Computed values

With B2GP-PLYP-D3(BJ)//ωB97X-D3(BJ), we obtain for the gas-phase dissociative electron attachment e⁻ + Ru(EtCp)Et → RuEt⁻ + EtCp (remark: not checked against measurements) a thermochemical threshold energy at 0 K of 4.04 eV.